First-principles data

DFT-r2SCAN gives Y₁₅Ga₃TeS₁₁(122) surface (space group P1) (remark: on the first side of (122), with the saddle 0.15 eV below the gas) a DFT-r2SCAN reaction barrier for NH₃ dissociation starting from the free molecule and clean surface of 0.00 eV.

DFT-r2SCAN predicts that intermetallic LuNiSn(101) surface (space group Pnma) (remark: on (101), with the saddle 0.61 eV below the gas) has a DFT-r2SCAN reaction barrier for NH₃ dissociation starting from the free molecule and clean surface of 0.00 eV.

DFT-r2SCAN predicts that the (11-21) surface of Li3La2As3 (space group P63/mcm) (remark: on (11−21), N next to La and Li, H to As, La and Li) has a DFT-r2SCAN reaction barrier for NH₃ dissociation starting from the free molecule and clean surface of 0.04 eV, an activation barrier E_a for NH₃(ads) dissociation calculated with the r2SCAN functional of 0.93 eV and a r2SCAN transition-state energy for NH₃ dissociation of 0.04 eV.

DFT-r2SCAN gives the (010) face of lutetium titanium oxide (LuTiO₃) (space group Cc) (remark: on (010), with the saddle 0.30 eV below the gas) a DFT-r2SCAN reaction barrier for NH₃ dissociation starting from the free molecule and clean surface of 0.00 eV.

DFT-r2SCAN predicts that SrCaLaIn₅As₆(112̄0) surface (space group P3m1) (remark: on (11−20), with the saddle 0.28 eV below the gas) has a DFT-r2SCAN reaction barrier for NH₃ dissociation starting from the free molecule and clean surface of 0.00 eV.

DFT-r2SCAN gives the (113) surface of CaSmHf8C3N7 (space group P2/m) (remark: on (113), with the saddle 0.25 eV below the gas) a DFT-r2SCAN reaction barrier for NH₃ dissociation starting from the free molecule and clean surface of 0.00 eV.

DFT-r2SCAN predicts that CrB-type niobium monoboride(111) surface (remark: on (111), with the saddle 0.31 eV below the gas) has a DFT-r2SCAN reaction barrier for NH₃ dissociation starting from the free molecule and clean surface of 0.00 eV.

DFT-r2SCAN gives Sc₄As₃Se(101̄0) surface (space group P6̄m2) (remark: on the As side of (10−10), with the saddle 0.33 eV below the gas) a DFT-r2SCAN reaction barrier for NH₃ dissociation starting from the free molecule and clean surface of 0.00 eV.

DFT-r2SCAN gives the (110) face of titanium selenide (Ti₅Se₄) (space group I4/m) (remark: on (110), next to Ti) a DFT-r2SCAN reaction barrier for NH₃ dissociation starting from the free molecule and clean surface of 0.58 eV, an activation barrier E_a for NH₃(ads) dissociation calculated with the r2SCAN functional of 1.57 eV, a r2SCAN transition-state energy for NH₃ dissociation of 0.58 eV and a r2SCAN dissociative adsorption energy of NH₃ (adjacent fragments) of -0.46 eV.

DFT-r2SCAN predicts that Sr₂Ca₃C₃P₂(010) surface (space group Pnma) (remark: on (010), with the saddle 0.67 eV below the gas) has a DFT-r2SCAN reaction barrier for NH₃ dissociation starting from the free molecule and clean surface of 0.00 eV.

DFT-r2SCAN predicts that the (010) surface of CaCoSi2 (space group Cmcm) (remark: on the first side of (010), with the saddle 0.13 eV below the gas) has a DFT-r2SCAN reaction barrier for NH₃ dissociation starting from the free molecule and clean surface of 0.00 eV.

DFT-r2SCAN gives intermetallic YNi₄In(100) surface (space group F4̄3m) (remark: on (100), with the saddle 0.29 eV below the gas) a DFT-r2SCAN reaction barrier for NH₃ dissociation starting from the free molecule and clean surface of 0.00 eV.

DFT-r2SCAN predicts that the (001) surface of SrTiN2 (space group P4/nmm) (remark: on (001), with the saddle 0.40 eV below the gas) has a DFT-r2SCAN reaction barrier for NH₃ dissociation starting from the free molecule and clean surface of 0.00 eV.

DFT-r2SCAN predicts that the (010) face of barium zinc tin oxide (Ba₆ZnSnO₂) (space group Imm2) (remark: on (010), with the saddle 0.29 eV below the gas) has a DFT-r2SCAN reaction barrier for NH₃ dissociation starting from the free molecule and clean surface of 0.00 eV.

DFT-r2SCAN gives the (001) surface of Sr19In13 (space group P4/m) (remark: on the In side of (001), N next to Sr, H to In and Sr) a DFT-r2SCAN reaction barrier for NH₃ dissociation starting from the free molecule and clean surface of 0.00 eV, an activation barrier E_a for NH₃(ads) dissociation calculated with the r2SCAN functional of 0.75 eV, a r2SCAN transition-state energy for NH₃ dissociation of 0 eV and a r2SCAN dissociative adsorption energy of NH₃ (adjacent fragments) of -1.10 eV.

DFT-r2SCAN gives La₄SnBiON(120) surface (space group Pmn2₁) (remark: on (120), with the saddle 0.16 eV below the gas) a DFT-r2SCAN reaction barrier for NH₃ dissociation starting from the free molecule and clean surface of 0.00 eV.

DFT-r2SCAN gives the (001) face of lithium calcium oxide (Li₄CaO) (space group P4/nmm) (remark: on the CaO side of (001), with the saddle 0.11 eV below the gas) a DFT-r2SCAN reaction barrier for NH₃ dissociation starting from the free molecule and clean surface of 0.00 eV.

DFT-r2SCAN predicts that CeSiO(130) surface (space group Cmcm) (remark: on (130), N next to Ce, H to Ce and Si) has a DFT-r2SCAN reaction barrier for NH₃ dissociation starting from the free molecule and clean surface of 0.00 eV, an activation barrier E_a for NH₃(ads) dissociation calculated with the r2SCAN functional of 0.87 eV, a r2SCAN transition-state energy for NH₃ dissociation of 0 eV and a r2SCAN dissociative adsorption energy of NH₃ (adjacent fragments) of -0.85 eV.

DFT-r2SCAN predicts that Ba₄As₂Te(100) surface (space group I4̄2d) (remark: on (100), N next to Ba, H to As and Ba) has a DFT-r2SCAN reaction barrier for NH₃ dissociation starting from the free molecule and clean surface of 0.03 eV, an activation barrier E_a for NH₃(ads) dissociation calculated with the r2SCAN functional of 0.78 eV, a r2SCAN transition-state energy for NH₃ dissociation of 0.03 eV and a r2SCAN dissociative adsorption energy of NH₃ (adjacent fragments) of -0.35 eV.

DFT-r2SCAN gives intermetallic Co₂ZrIn(110) surface (space group Fm3̄m) (remark: on (110), with the saddle 0.33 eV below the gas) a DFT-r2SCAN reaction barrier for NH₃ dissociation starting from the free molecule and clean surface of 0.00 eV.

DFT-r2SCAN predicts that La₄Si₂TeS(011̄8) surface (space group R3̄m) (remark: on (01−18), N next to La, H to La and Si) has a DFT-r2SCAN reaction barrier for NH₃ dissociation starting from the free molecule and clean surface of 0.04 eV, an activation barrier E_a for NH₃(ads) dissociation calculated with the r2SCAN functional of 0.90 eV, a r2SCAN transition-state energy for NH₃ dissociation of 0.04 eV and a r2SCAN dissociative adsorption energy of NH₃ (adjacent fragments) of -1.06 eV.

DFT-r2SCAN predicts that the (100) surface of Y2CO (space group I41/amd) (remark: on (100), with the saddle 0.34 eV below the gas) has a DFT-r2SCAN reaction barrier for NH₃ dissociation starting from the free molecule and clean surface of 0.00 eV.

DFT-r2SCAN gives scandium monoarsenide(101̄0) surface (space group P6₃/mmc) (remark: on (10−10), N next to Sc, H to As and Sc) a DFT-r2SCAN reaction barrier for NH₃ dissociation starting from the free molecule and clean surface of 0.23 eV, an activation barrier E_a for NH₃(ads) dissociation calculated with the r2SCAN functional of 1.28 eV and a r2SCAN transition-state energy for NH₃ dissociation of 0.23 eV.

DFT-r2SCAN predicts that the (110) face of molybdenum arsenide (Mo₅As₄) (space group I4/m) (remark: on (110), next to Mo) has a DFT-r2SCAN reaction barrier for NH₃ dissociation starting from the free molecule and clean surface of 0.75 eV, a r2SCAN transition-state energy for NH₃ dissociation of 0.75 eV and a r2SCAN dissociative adsorption energy of NH₃ (adjacent fragments) of 0.18 eV.